crystal  symmetry  theory  result
Cl7CsTl2Zn2  R32  r²SCAN+rVV10  electron DOS mass m_de 2.8 m_e; effective density of states at the conduction band edge at 300 K 1.2e+20 cm⁻³; CB1–CB2 separation 1.01 eV; effective mass of a hole (m*_h) 3.6 m_e; density-of-states mass m_d* for holes 3.2 m_e; VB effective density of states at 300 K 1.4e+20 cm⁻³
RuSeS  P213  DFT-r2SCAN  electron DOS mass m_de 0.36 m_e; effective density of states at the conduction band edge at 300 K 5.4e+18 cm⁻³; CB1–CB2 separation 1.55 eV; effective mass of a hole (m*_h) 1.9 m_e; density-of-states mass m_d* for holes 6.1 m_e; VB effective density of states at 300 K 3.8e+20 cm⁻³
K4O10P2U  P42/nmc  DFT-r2SCAN  electron DOS mass m_de 35 m_e; effective density of states at the conduction band edge at 300 K 5.3e+21 cm⁻³; CB1–CB2 separation 0.00 eV; effective mass of a hole (m*_h) 16 m_e; density-of-states mass m_d* for holes 15 m_e; VB effective density of states at 300 K 1.4e+21 cm⁻³
Cl2CrCs2F4  I4/mmm  r²SCAN+U+rVV10  electron DOS mass m_de 11 m_e; effective density of states at the conduction band edge at 300 K 9.6e+20 cm⁻³; energy offset of the next same-spin conduction band 2.16 eV; energy of the opposite-spin conduction band minimum above the CBM 1.45 eV; effective mass of a hole (m*_h) 3.2 m_e; density-of-states mass m_d* for holes 5.7 m_e